r2SCAN meta-GGA predicts that silicon-site titanium paired with silicon-site carbon (Ti_Si–C_Si) in β-silicon nitride (μ_tot(q = -1) = 1 μB, μ_tot(q = -2) = 0 μB, q = -2 in a metastable atomic configuration) (remark: it has rearranged away from the named sites; a lower electronic state was found; such values missed their lab check) has a ΔE_rel at q = -1, initial geometry q = -2 of 1.50 eV and a ΔE_rel at q = -2, initial geometry q = -1 of 1.46 eV.
DD-r2SCAN predicts that a zirconium–oxygen divacancy (V_Zr–V_O) in ordered Hf0.5Zr0.5O2 (space group No. 7) (O site, 1 Hf + 2 Zr neighbours at a mean 2.11 Å, net moment 0 μB at charge -2 and 1 μB at charge -3) (remark: such values missed their lab check) has a ΔE_rel at q = -2, initial geometry q = -3 of 1.23 eV, a SHR in charge state -2, from the geometry of charge state -3 of 36, an effective phonon frequency ħΩ for charge state -2 in the -2/-3 configuration coordinate diagram of 29 meV, a ΔE_rel at q = -3, initial geometry q = -2 of 1.12 eV, a SHR in charge state -3, from the geometry of charge state -2 of 33 and an effective phonon frequency ħΩ for charge state -3 in the -2/-3 configuration coordinate diagram of 29 meV.
HSE06 hybrid DFT gives a vacancy on the oxygen sublattice paired with gallium-site titanium (V_O–Ti_Ga) in β-gallia (Ga site with 6 O neighbours at a mean 2.00 Å and O site with 3 Ga neighbours at a mean 1.87 Å, magnetic moment 0 μ_B at q = +1 and 1 μ_B at q = 0) (remark: the pair isn't bound at some charges; such values missed their lab check) a ΔE_rel at q = +1, initial geometry q = 0 of 1.08 eV, a SHR in charge state +1, from the geometry of charge state 0 of 24, an effective phonon frequency ħΩ for charge state +1 in the +1/0 configuration coordinate diagram of 39 meV, a ΔE_rel at q = 0, initial geometry q = +1 of 1.15 eV, a SHR in charge state 0, from the geometry of charge state +1 of 26 and an effective phonon frequency ħΩ for charge state 0 in the +1/0 configuration coordinate diagram of 39 meV.
DD-r2SCAN predicts that gallium-site iridium (Ir_Ga) in zinc blende gallium(III) arsenide (space group No. 216) (μ_tot(q = 0) = 2 μB, μ_tot(q = -1) = 3 μB) (remark: the spin is unsure; such values missed their lab check) has a ΔE_rel at q = 0, initial geometry q = -1 of 0.13 eV, a SHR in charge state 0, from the geometry of charge state -1 of 8.7, an effective phonon frequency ħΩ for charge state 0 in the 0/-1 configuration coordinate diagram of 14 meV, a ΔE_rel at q = -1, initial geometry q = 0 of 0.14 eV, a SHR in charge state -1, from the geometry of charge state 0 of 8.9 and an effective phonon frequency ħΩ for charge state -1 in the 0/-1 configuration coordinate diagram of 14 meV.
HSE06 hybrid DFT predicts that N on O's site next to a vacancy of O in monoclinic HfO2 (space group P21/c) (on the O site with 4 Hf neighbours at a mean 2.20 Å and the O site with 4 Hf neighbours at a mean 2.20 Å, net spin 0 μB at charge -1 and 1 μB at charge -2, in a metastable form at charge -2) (remark: the pair isn't bound at some charges; from an extrapolated curve; such values missed their lab check) has a ΔE_rel at q = -2, initial geometry q = -1 of 0.66 eV and a SHR in charge state -2, from the geometry of charge state -1 of 17.
HSE06 hybrid DFT gives interstitial N in C (space group Fd-3m) (net spin 1 μB at charge 0 and 0 μB at charge -1) (remark: such values missed their lab check) a ΔE_rel at q = 0, initial geometry q = -1 of 0.06 eV, a SHR in charge state 0, from the geometry of charge state -1 of 0.65, an effective phonon frequency ħΩ for charge state 0 in the 0/-1 configuration coordinate diagram of 92 meV, a ΔE_rel at q = -1, initial geometry q = 0 of 0.06 eV, a SHR in charge state -1, from the geometry of charge state 0 of 0.64 and an effective phonon frequency ħΩ for charge state -1 in the 0/-1 configuration coordinate diagram of 91 meV.
HISS gives N on C's site next to a vacancy of C in 4H-SiC (space group P63mc) (on the hexagonal site of C and the quasi-cubic site of C, net spin 0 μB at charge +1 and 1 μB at charge 0, in a metastable form at charge +1) (remark: such values missed their lab check) a ΔE_rel at q = +1, initial geometry q = 0 of 0.62 eV, a SHR in charge state +1, from the geometry of charge state 0 of 14, an effective phonon frequency ħΩ for charge state +1 in the +1/0 configuration coordinate diagram of 40 meV, a ΔE_rel at q = 0, initial geometry q = +1 of 0.64 eV, a SHR in charge state 0, from the geometry of charge state +1 of 13 and an effective phonon frequency ħΩ for charge state 0 in the +1/0 configuration coordinate diagram of 43 meV.
HSE06 hybrid DFT predicts that silicon-site silver (Ag_Si) in alpha-quartz silicon dioxide (space group No. 154) (μ_tot(q = -1) = 0 μB, μ_tot(q = -2) = 1 μB) (remark: a lower electronic state was found; such values missed their lab check) has a ΔE_rel at q = -1, initial geometry q = -2 of 1.17 eV and a ΔE_rel at q = -2, initial geometry q = -1 of 1.54 eV.
HISS predicts that a hydrogen interstitial defect paired with aluminum-site silicon (H_i–Si_Al) in alpha-aluminium oxide (space group No. 167) (μ_tot(q = +1) = 1 μB, μ_tot(q = 0) = 0 μB, q = +1 in a metastable atomic configuration) (remark: one charge is never the lowest (negative U); such values missed their lab check) has a ΔE_rel at q = +1, initial geometry q = 0 of 2.43 eV, a SHR in charge state +1, from the geometry of charge state 0 of 25, an effective phonon frequency ħΩ for charge state +1 in the +1/0 configuration coordinate diagram of 96 meV, a ΔE_rel at q = 0, initial geometry q = +1 of 3.11 eV, a SHR in charge state 0, from the geometry of charge state +1 of 36 and an effective phonon frequency ħΩ for charge state 0 in the +1/0 configuration coordinate diagram of 85 meV.
r2SCAN meta-GGA predicts that zinc-site osmium (Os_Zn) in wurtzite zinc(II) oxide (space group No. 186) (μ_tot(q = +2) = 2 μB, μ_tot(q = +1) = 3 μB, q = +2 in a metastable atomic configuration) (remark: a lower electronic state was found; the spin is unsure; such values missed their lab check) has a ΔE_rel at q = +2, initial geometry q = +1 of 1.02 eV, a SHR in charge state +2, from the geometry of charge state +1 of 50, an effective phonon frequency ħΩ for charge state +2 in the +2/+1 configuration coordinate diagram of 17 meV and an effective phonon frequency ħΩ for charge state +1 in the +2/+1 configuration coordinate diagram of 19 meV.
HISS gives a sodium interstitial defect paired with a substitutional gold impurity (Na_i–Au_Si) in diamond cubic silicon (μ_tot(q = +1) = 1 μB, μ_tot(q = 0) = 0 μB) (remark: the spin is unsure; such values missed their lab check) a ΔE_rel at q = +1, initial geometry q = 0 of 0.14 eV, a SHR in charge state +1, from the geometry of charge state 0 of 6.8, an effective phonon frequency ħΩ for charge state +1 in the +1/0 configuration coordinate diagram of 21 meV, a ΔE_rel at q = 0, initial geometry q = +1 of 0.14 eV, a SHR in charge state 0, from the geometry of charge state +1 of 6.7 and an effective phonon frequency ħΩ for charge state 0 in the +1/0 configuration coordinate diagram of 21 meV.
HISS gives germanium-site technetium (Tc_Ge) in argutite (germanium oxide) (μ_tot(q = 0) = 3 μB, μ_tot(q = -1) = 2 μB) (remark: such values missed their lab check) a ΔE_rel at q = 0, initial geometry q = -1 of 0.77 eV, a SHR in charge state 0, from the geometry of charge state -1 of 9.8, an effective phonon frequency ħΩ for charge state 0 in the 0/-1 configuration coordinate diagram of 72 meV, a ΔE_rel at q = -1, initial geometry q = 0 of 0.75 eV, a SHR in charge state -1, from the geometry of charge state 0 of 9.6 and an effective phonon frequency ħΩ for charge state -1 in the 0/-1 configuration coordinate diagram of 71 meV.